First-principles data

* SnAl6 [C2/m]: GGA-PBEsol average of the 12 shortest interatomic distances from the Sn site 3.038 Å